Computed values

## Cd4TeSe2S (I-42m, #121)
r²SCAN+rVV10 shifted to the HSE06 gap results
calculated onset above band gap: 0.07 eV
onset of direct absorption at 10 per μm: 2.94 eV
direct absorption at 589 nm: 5.1 per μm
efficiency of an ideal solar cell 0.5 μm thick by direct absorption: 28.6 %

## CuRhS2 (P21/m)
r²SCAN shifted to the HSE06 gap results
calculated onset above band gap: 0.40 eV
onset of direct absorption at 10 per μm: 2.11 eV
direct absorption at 589 nm: 9.4 per μm
efficiency of an ideal solar cell 0.5 μm thick by direct absorption: 16.9 %

## IrBiSb (P21/c)
r²SCAN shifted to the HSE06 gap with spin–orbit coupling results
calculated onset above band gap: 0.43 eV
onset of direct absorption at 10 per μm: 0.99 eV
direct absorption at 589 nm: 45 per μm
efficiency of an ideal solar cell 0.5 μm thick by direct absorption: 2.6 %

## C22H24Eu2O16 (P-1, #2)
r²SCAN+rVV10 shifted to the HSE06 gap results
calculated onset above band gap: 0.05 eV
onset of direct absorption at 10 per μm: 5.89 eV
direct absorption at 589 nm: 0.00 per μm
efficiency of an ideal solar cell 0.5 μm thick by direct absorption: 10.7 %

## HfSnSe3 (Pnma)
r²SCAN+rVV10 shifted to the HSE06 gap results
calculated onset above band gap: 0.53 eV
onset of direct absorption at 10 per μm: 2.30 eV
direct absorption at 589 nm: 2.0 per μm
efficiency of an ideal solar cell 0.5 μm thick by direct absorption: 21.3 %

## Ba8Sb5I (I-4)
r²SCAN+rVV10 shifted to the HSE06 gap results
calculated onset above band gap: 0.04 eV
onset of direct absorption at 10 per μm: 1.96 eV
direct absorption at 589 nm: 26 per μm
efficiency of an ideal solar cell 0.5 μm thick by direct absorption: 30.4 %

## Li4CoMn3O8 (C2/m)
r²SCAN+U shifted to the HSE06 gap results
calculated onset above band gap: 0.56 eV
onset of direct absorption at 10 per μm: 2.96 eV
direct absorption at 589 nm: 0.00 per μm
efficiency of an ideal solar cell 0.5 μm thick by direct absorption: 11.4 %

## C7H9N2NaO6 (P-1, #2)
r²SCAN+rVV10 shifted to the HSE06 gap results
calculated onset above band gap: 0.27 eV
onset of direct absorption at 10 per μm: 2.93 eV
direct absorption at 589 nm: 0.00 per μm
efficiency of an ideal solar cell 0.5 μm thick by direct absorption: 13.8 %

## Rb2Hg2SnTe4 (C2/m, #12)
r²SCAN+rVV10 shifted to the HSE06 gap results
calculated onset above band gap: 0.48 eV
onset of direct absorption at 10 per μm: 1.94 eV
direct absorption at 589 nm: 11 per μm
efficiency of an ideal solar cell 0.5 μm thick by direct absorption: 16.1 %

## CdZn4O5 (I-4m2, #119)
r²SCAN shifted to the HSE06 gap results
calculated onset above band gap: 0.01 eV
onset of direct absorption at 10 per μm: 2.41 eV
direct absorption at 589 nm: 7.0 per μm
efficiency of an ideal solar cell 0.5 μm thick by direct absorption: 24.7 %

## YbY2S4 (I-42d, #122)
r²SCAN shifted to the HSE06 gap results
calculated onset above band gap: 0.03 eV
onset of direct absorption at 10 per μm: 2.10 eV
direct absorption at 589 nm: 10 per μm
efficiency of an ideal solar cell 0.5 μm thick by direct absorption: 27.4 %

## Sr3In2As4 (C2/m)
r²SCAN+rVV10 shifted to the HSE06 gap results
calculated onset above band gap: 0.32 eV
onset of direct absorption at 10 per μm: 2.32 eV
direct absorption at 589 nm: 7.0 per μm
efficiency of an ideal solar cell 0.5 μm thick by direct absorption: 17.3 %